First-principles data

The initial uptake of HfCl4 after the inhibitor hexafluoroacetylacetone (enol) (100 Pa; a full layer wherever it stays) on clean Cu(111) vs. amorphous SiO2 with 4.1 OH/nm² (P_prec = 10 Pa) was studied in transition-state theory on optB88-vdW//r2SCAN+rVV10 (no better than guessing on published processes) (remark: r2SCAN+rVV10 missed its lab check on sticking probabilities; first steps on ideal surfaces, not a film's selectivity; one patch of a glass that a learned potential made; the limits are for a further step that takes 1 s or no time; the slab has a lower form; this approach missed its lab check on selectivity; uptake on Cu(111) is rough), where its lower estimate of log10 of the relative uptake rate, Cu(111) vs. SiO2, at T = 150 °C equals -10.3, its lower estimate of log10 of the relative uptake rate, Cu(111) vs. SiO2, at T = 250 °C equals -9.6, its lower estimate of log10 of the relative uptake rate, Cu(111) vs. SiO2, at T = 350 °C equals -10.5, its upper end of the range of log10(rate on Cu(111) / rate on SiO2) for uptake at 150 °C equals -5.6, its upper end of the range of log10(rate on Cu(111) / rate on SiO2) for uptake at 250 °C equals 0.0 and its upper end of the range of log10(rate on Cu(111) / rate on SiO2) for uptake at 350 °C equals 0.0. gaseous SiF3(SH)⁺ (doublet, cation of: trifluoro(sulfanyl)silane) was studied in ωB97X-D3(BJ), where its q_Hirshfeld(Si) equals 0.72 e, its Hirshfeld charge on each F atom equals -0.12 e, its q_Hirshfeld(SH) equals 0.63 e, its Hirshfeld spin density on Si equals 0.04, its Hirshfeld ρ_s per F atom equals 0.01 and its Hirshfeld spin population on the sulfanyl ligand equals 0.94. Within DFT (r2SCAN), a single O2 molecule in an interstitial position in amorphous 1:5 In-Zn oxide (charge -2, as a peroxide ion, with O bonded to Zn at 1.97 Å, Zn at 2.00 Å, Zn at 2.22 Å, and O bonded to Zn at 1.98 Å, Zn at 2.08 Å) (remark: a learned potential made the glass; in a larger cell the conduction band may take its electrons) is found to have an O–O bond distance of 1.470 Å, a highest harmonic vibrational frequency of the defect atoms (host fixed) of 894 cm⁻¹ and a mean QTAIM charge of those O atoms of -0.72 e. Within ωB97M(2)//PBE0-D3(BJ), the gas-phase reaction Hf(NMe2)4(py) → Hf(NMe2)4 + pyridine (py: pyridine) (remark: not checked against measurements) is found to have a bond-breaking enthalpy at 298 K of 62.2 kJ mol⁻¹.